[HSE with exact exchange tuned to Koopmans' condition for each design] hole in MgO under strains of +0.6% and 0%: energy lowering from the delocalized to the self-trapped state = 0.362 eV, barrier for a single hop = 0.0943 eV, residual energy E_res once the hole has left = 0.000 eV